Computed values

PBEsol on HSE06 geometries predicts that As on N's site next to Mn on Ga's site in wurtzite GaN (P63mc) (charge +2, spin 1, about C3v symmetry, nucleus: Ga with 4 N at 1.93 to 1.95 Å, 5.82 Å from the atom with the most spin, mean of 6 alike) has a ⁶⁹Ga quadrupolar coupling constant C$_Q$ of -6.54 MHz and a N↑ − N↓ in the atom's Voronoi cell of 0.001 electrons. harmonic transition-state theory on rev-vdW-DF2 predicts that the reaction Ru(cymene)(tmm)* → Ru(cymene)* + tmm* on Ru(0001) precovered with 5.0 H per nm² (1.59 nm² cell, cymene: p-cymene, tmm: trimethylenemethane) (remark: this method missed its lab check on clean surfaces' barriers; the search may have missed a lower arrangement of the layer; any barrier to entering the layer is left out; DFT didn't follow the whole path; may be too fast, as any rise to the separated fragments isn't counted) has a base-10 logarithm of the reaction probability per incident gas molecule at 300 °C, if not blocked by the layer of 0.0.